At the r2SCAN+D3(BJ) level, TiSnS3Se (Cm, No. 8) shows an average spacing between adjacent layers of 5.926 Å.
According to HSE06+D3, Sn2S3Te (C2/m) has an average spacing between adjacent layers of 6.390 Å.
According to r2SCAN+D3(BJ), B2NAs (C2, No. 5) has an average spacing between adjacent layers of 4.429 Å.
According to r2SCAN+D3(BJ), TaMo3ReS10 (Cm, No. 8) has an average spacing between adjacent layers of 6.152 Å.
At the HSE06+D3 level, Zr2Sn3S7Se3 (Cm, No. 8) shows an average spacing between adjacent layers of 6.189 Å.
At the r2SCAN+D3(BJ) level, Sb4SSeTe4 (Cm, No. 8) shows an average spacing between adjacent layers of 9.977 Å.
According to r2SCAN+rVV10, a free-standing 2D crystal of ordered GeSe0.5Te0.5 (Pmc21, No. 26) (2 ML) (remark: doubtful: the cells may differ in a second way, such as a distortion that only some of them made, so their differences needn't come from the stated change) has an average spacing between adjacent layers of 6.054 Å.
According to r2SCAN+D3(BJ), W2Mo3S6Se4 (Cm, No. 8) has an average spacing between adjacent layers of 6.343 Å.
At the r2SCAN+D3(BJ) level, NbWS4 (Cm) shows an average spacing between adjacent layers of 6.033 Å.
At the r2SCAN+D3(BJ) level, NbPtS2Se2 (Pm, No. 6) shows an average spacing between adjacent layers of 5.928 Å.
At the r2SCAN+D3(BJ) level, HfZrS2Te2 (C2/m, No. 12) shows an average spacing between adjacent layers of 6.625 Å.
At the HSE06+D3 level, SnSSe (C2/c, No. 15) shows an average spacing between adjacent layers of 6.258 Å.
According to r2SCAN+rVV10, CaPb2Br6 (C2/m, No. 12) has an average spacing between adjacent layers of 5.854 Å.
At the HSE06+D3 level, ordered GaSe0.25S0.75 (C2/m, No. 12) shows an average spacing between adjacent layers of 8.023 Å.
At the r2SCAN+D3(BJ) level, Zr2TiSe3Te3 (Cm, No. 8) shows an average spacing between adjacent layers of 6.509 Å.
According to rVV10, Sn2ZrF8 (C2/m) has an average spacing between adjacent layers of 4.723 Å.
At the HSE06+D3 level, Hf2SnSSe5 (Cm, No. 8) shows an average spacing between adjacent layers of 6.371 Å.
At the r2SCAN+rVV10 level, Hf2Sn2PtSe10 (Cm, No. 8) shows an average spacing between adjacent layers of 6.210 Å.
At the r2SCAN+D3(BJ) level, Sn4PtS10 (C2/m, No. 12) shows an average spacing between adjacent layers of 5.837 Å.
At the r2SCAN+D3(BJ) level, In3GaSe4 (Cm) shows an average spacing between adjacent layers of 8.384 Å.
At the r2SCAN+D3(BJ) level, WMoS3Te (Cm) shows an average spacing between adjacent layers of 6.522 Å.
According to HSE06+D3, RhGaSe3 (P21/m, No. 11) has an average spacing between adjacent layers of 9.750 Å.
At the r2SCAN+D3(BJ) level, ordered MoSe1.8Te0.2 (Cm, No. 8) shows an average spacing between adjacent layers of 6.579 Å.
According to r2SCAN+rVV10, CoSbS3 (C2/m) has an average spacing between adjacent layers of 6.135 Å.